DFT results

| crystal | space group | case | theory | result |
|---|---|---|---|---|
| rutile SnO2 | - | +3.6% biaxial strain in the (001) plane | rigid-ion Morse (force field) | energy relative to the unstrained cell 36.54 meV/atom; mean in-plane stress, positive in tension 12.79 GPa |
| RuCoSi2 | P21 | -1% biaxial strain in the (001) plane | MACE-MPA-0 (machine-learned potential) | energy relative to the unstrained cell 2.721 meV/atom; mean in-plane stress, positive in tension -3.669 GPa |
| Zr2HfCN2 | C2, #5 | +3.6% uniaxial strain along [010] | PET-OMat-S (machine-learned potential) | energy relative to the unstrained cell 16.49 meV/atom; uniaxial stress, positive in tension 12.02 GPa |
| SnPb3S2Se2 | Pmmm, #47 | -1% uniaxial strain along [100] | revPBE | energy relative to the unstrained cell 0.528 meV/atom; uniaxial stress, positive in tension -0.577 GPa |
| ordered Sn0.375Si0.625 | C2/c, #15 | -3.6% uniaxial strain along [100], other dimensions held | LDA | energy relative to the unstrained cell 14.70 meV/atom; uniaxial stress, positive in tension -5.620 GPa |
| GaSc3O6 | R3, #146 | +3.6% uniaxial strain along [1-100], other dimensions held | MACE-MPA-0 (machine-learned potential) | energy relative to the unstrained cell 12.76 meV/atom; uniaxial stress, positive in tension 9.583 GPa |
| Ni3Cu3Sn2 | Pm | +0.75% uniaxial strain along [001] | MACE-MPA-0 (machine-learned potential) | energy relative to the unstrained cell 0.289 meV/atom; uniaxial stress, positive in tension 0.892 GPa |
| ordered Mg0.25Zn0.75O | P3m1, #156 | -1% uniaxial strain along [0001] | PET-MAD-S 1.6 (machine-learned potential) | energy relative to the unstrained cell 0.468 meV/atom; uniaxial stress, positive in tension -1.256 GPa |